First-principles data

When an O atom (bonded to 1 In, 2 Ga and 1 Zn; 3.14 Å from the defect) at an O vacancy holding one H (charge +1; as H on metal; the missing O was bonded to 1 In, 1 Ga and 2 Zn; nearest metals Ga at 2.0 Å, Zn at 2.2 Å, Zn at 2.4 Å, In at 3.0 Å and Ga at 3.1 Å) in amorphous InGaZnO4 is calculated with r²SCAN (remark: such values missed their lab check; a learned potential made the glass; the sign means little, as η is near 1), the quadrupole coupling C_Q of ¹⁷O is -2.00 MHz and the field-gradient asymmetry η is 0.97.
We ran LAK on r2SCAN geometries on an O atom (bonded to 1 In and 3 Zn; 3.19 Å from the defect) at an O vacancy (charge +2; the missing O was bonded to 1 In, 1 Ga and 2 Zn; nearest metals Zn at 1.9 Å, Ga at 2.0 Å, In at 2.0 Å, Zn at 2.7 Å and Zn at 3.7 Å) in amorphous multicomponent oxide with In, Ga and Zn cations in a mole ratio of 2:1:1 (remark: such values missed their lab check; a learned potential made the glass; includes a lasting rearrangement of the glass) and found that its quadrupole coupling C_Q of ¹⁷O is 1.22 MHz.